Calculated properties

SnSb2Te4, ultrathin sheet by HSE06@PBE => CBM depth below vacuum 3.98 eV
HfSnSSe3 (space group P3m1, no. 156) by B3LYP => computed smallest direct gap 2.397 eV